Calculated properties

When O⁺ fragment ion production via e⁻ + MoO2Cl2(OH2) → MoOCl2(OH2) + O⁺ + 2e⁻ in the gas phase is calculated with CCSD(T)//ωB97X-D3(BJ) (remark: not checked against measurements; a large triples correction), the 0 K thermochemical limit for the reaction is 19.31 eV.
We ran ωB97M-V//ωB97X-D3(BJ) on the gas-phase dissociative electron attachment e⁻ + MnCp(CO)(SMe2) → MnCp(SMe2)⁻ (as loosely held pieces) + CO (remark: not checked against measurements) and found that its 0 K thermochemical limit for the reaction is 0.33 eV.
When the gas-phase dissociative ionization e⁻ + GaH(NMe2)2 → GaH(NMe2) + NMe2⁺ (rearranged) + 2 e⁻ is calculated with r²SCAN-D4//ωB97X-D3(BJ) (remark: not checked against measurements), the 0 K thermochemical limit for the reaction is 8.91 eV.
When the gas-phase dissociative ionization e⁻ + VH(OEt)3 → V(OEt)3⁺ + H + 2 e⁻ is calculated with r²SCAN-D4//ωB97X-D3(BJ) (remark: not checked against measurements), the 0 K thermochemical limit for the reaction is 8.37 eV.
We ran ωB97M-V//ωB97X-D3(BJ) on the gas-phase dissociative ionization e⁻ + BMe2Ph → BMePh⁺ + CH3 + 2 e⁻ (remark: not checked against measurements) and found that its 0 K thermochemical limit for the reaction is 10.10 eV.
We ran CCSD(T)//ωB97X-D3(BJ) on the gas-phase ion-pair formation e⁻ + TaEtCl3 → TaEtCl2⁺ (rearranged) + Cl⁻ + e⁻ (remark: not checked against measurements) and found that its 0 K thermochemical limit for the reaction is 7.78 eV.
We ran CCSD(T)//ωB97X-D3(BJ) on dissociative ionization of gas-phase RhCl(CO)3 by electron impact to give Rh(CO)3⁺ + Cl + 2e⁻ (remark: not checked against measurements) and found that its 0 K thermochemical limit for the reaction is 11.12 eV.
When electron-impact cracking of Mo(CO)3(NH3) gas to Mo(CO)3⁺ + NH3 + 2e⁻ is calculated with CCSD(T)//ωB97X-D3(BJ) (remark: not checked against measurements), the 0 K thermochemical limit for the reaction is 9.42 eV.
When the gas-phase ion-pair formation e⁻ + SiCl4(NHMe2) → SiCl4⁻ + HNMe2⁺ + e⁻ is calculated with CCSD(T)//ωB97X-D3(BJ) (remark: not checked against measurements), the 0 K thermochemical limit for the reaction is 7.92 eV.
We ran PBE0-D3(BJ)//ωB97X-D3(BJ) on the gas-phase ion-pair formation e⁻ + MnCp(CO)(N2) → MnCp(N2)⁻ (as loosely held pieces) + CO⁺ + e⁻ (remark: not checked against measurements; a ground state's spin is unsure) and found that its 0 K thermochemical limit for the reaction is 14.39 eV.
We ran B2GP-PLYP-D3(BJ)//ωB97X-D3(BJ) on the gas-phase dissociative electron attachment e⁻ + Cr(CO)5(N2) → Cr(CO)5⁻ + N2 (remark: not checked against measurements; spin-contaminated) and found that its 0 K thermochemical limit for the reaction is -0.69 eV.
When the gas-phase dissociative electron attachment e⁻ + PtCl2(PMe3) → PtCl(PMe3)⁻ + Cl is calculated with ωB97M-V//ωB97X-D3(BJ) (remark: not checked against measurements), the 0 K thermochemical limit for the reaction is 1.22 eV.
When the gas-phase dissociative ionization e⁻ + SnMe3(GeH3) → SnMe2(GeH3)⁺ + CH3 + 2 e⁻ is calculated with CCSD(T)//ωB97X-D3(BJ) (remark: not checked against measurements), the 0 K thermochemical limit for the reaction is 9.39 eV.
When the gas-phase dissociative ionization e⁻ + Mn(EtCp)(OH) → Mn(OH) + EtCp⁺ + 2 e⁻ is calculated with PBE0-D3(BJ)//ωB97X-D3(BJ) (remark: not checked against measurements; a ground state's spin is unsure), the 0 K thermochemical limit for the reaction is 10.92 eV.
When the gas-phase dissociative electron attachment e⁻ + Ir(iPr-amd)(C2H4) → Ir(iPr-amd)⁻ (rearranged) + C2H4 (iPr-amd: N,N'-diisopropylacetamidinato) is calculated with r²SCAN-D4//ωB97X-D3(BJ) (remark: not checked against measurements; includes a large, rough spin-orbit shift; a ground state's spin is unsure), the 0 K thermochemical limit for the reaction is 1.88 eV.
When the gas-phase dissociative electron attachment e⁻ + ScEt2(NH2) → ScEt(NH2) + C2H5⁻ is calculated with B2GP-PLYP-D3(BJ)//ωB97X-D3(BJ) (remark: not checked against measurements), the 0 K thermochemical limit for the reaction is 3.18 eV.
When the gas-phase dissociative electron attachment e⁻ + CuCp(CO) → CuCp⁻ + CO is calculated with CCSD(T)//ωB97X-D3(BJ) (remark: not checked against measurements; a structure keeps a stray imaginary mode), the 0 K thermochemical limit for the reaction is 1.33 eV.
When the gas-phase ion-pair formation e⁻ + CH2NMe2 → NMe2⁺ (rearranged) + CH2⁻ + e⁻ (parent molecule: dimethylaminomethyl radical) is calculated with ωB97M-V//ωB97X-D3(BJ) (remark: not checked against measurements), the 0 K thermochemical limit for the reaction is 9.24 eV.
When the gas-phase dissociative electron attachment e⁻ + VHEt3 → VHEt2 + C2H5⁻ is calculated with ωB97M-V//ωB97X-D3(BJ) (remark: not checked against measurements), the 0 K thermochemical limit for the reaction is 1.97 eV.
We ran PBE0-D3(BJ)//ωB97X-D3(BJ) on the gas-phase channel e⁻ + GaCl2[N(SiMe3)2] → GaCl2⁺ + N(SiMe3)2 + 2 e⁻ (hmds: bis(trimethylsilyl)amido) (remark: not checked against measurements) and found that its 0 K thermochemical limit for the reaction is 12.00 eV.
When the gas-phase dissociative electron attachment e⁻ + Pt(MeCp)Me2(NH2) → Pt(MeCp)Me(NH2)⁻ + CH3 is calculated with r²SCAN-D4//ωB97X-D3(BJ) (remark: not checked against measurements), the 0 K thermochemical limit for the reaction is 0.43 eV.
We ran r²SCAN-D4//ωB97X-D3(BJ) on the gas-phase dissociative ionization e⁻ + NbCl4(OtBu) → NbCl4⁺ + OtBu + 2 e⁻ (remark: not checked against measurements) and found that its 0 K thermochemical limit for the reaction is 11.05 eV.
When the gas-phase dissociative electron attachment e⁻ + MoCl4(OMe) → MoCl3(OMe) + Cl⁻ is calculated with CCSD(T)//ωB97X-D3(BJ) (remark: not checked against measurements; some of this molecule's thresholds have a large triples correction), the 0 K thermochemical limit for the reaction is -1.12 eV.
When the gas-phase dissociative ionization e⁻ + VCl3(SMe) → VCl3 + SMe⁺ (rearranged) + 2 e⁻ is calculated with r²SCAN-D4//ωB97X-D3(BJ) (remark: not checked against measurements), the 0 K thermochemical limit for the reaction is 10.61 eV.
When the gas-phase ion-pair formation e⁻ + Ga(NMe2)3 → Ga(NMe2)2⁻ + NMe2⁺ (rearranged) + e⁻ is calculated with ωB97M-V//ωB97X-D3(BJ) (remark: not checked against measurements), the 0 K thermochemical limit for the reaction is 7.24 eV.
When the gas-phase dissociative ionization e⁻ + SePhCl → SeCl + Ph⁺ + 2 e⁻ is calculated with CCSD(T)//ωB97X-D3(BJ) (remark: not checked against measurements), the 0 K thermochemical limit for the reaction is 11.38 eV.
We ran ωB97M-V//ωB97X-D3(BJ) on the gas-phase dissociative ionization e⁻ + SnH3(NMe2) → SnH3 + NMe2⁺ (rearranged) + 2 e⁻ (remark: not checked against measurements) and found that its 0 K thermochemical limit for the reaction is 8.27 eV.
When the gas-phase dissociative electron attachment e⁻ + La(SMe)3 → La(SMe)2 + SMe⁻ is calculated with CCSD(T)//ωB97X-D3(BJ) (remark: not checked against measurements), the 0 K thermochemical limit for the reaction is 2.03 eV.
When the gas-phase dissociative electron attachment e⁻ + VH(OEt)3 → V(OEt)3⁻ + H is calculated with r²SCAN-D4//ωB97X-D3(BJ) (remark: not checked against measurements), the 0 K thermochemical limit for the reaction is 1.76 eV.
We ran PBE0-D3(BJ)//ωB97X-D3(BJ) on the gas-phase dissociative electron attachment e⁻ + Hf(OMe)4(NMe3) → Hf(OMe)4⁻ + NMe3 (remark: not checked against measurements) and found that its 0 K thermochemical limit for the reaction is 1.40 eV.
When the gas-phase dissociative ionization e⁻ + PtHMe(cod) → PtH(cod)⁺ + CH3 + 2 e⁻ (cod: 1,5-cyclooctadiene) is calculated with B2GP-PLYP-D3(BJ)//ωB97X-D3(BJ) (remark: not checked against measurements), the 0 K thermochemical limit for the reaction is 9.15 eV.
We ran B2GP-PLYP-D3(BJ)//ωB97X-D3(BJ) on the gas-phase ion-pair formation e⁻ + SbMe2(OSiMe3) → SbMe(OSiMe3)⁺ + CH3⁻ + e⁻ (remark: not checked against measurements) and found that its 0 K thermochemical limit for the reaction is 9.53 eV.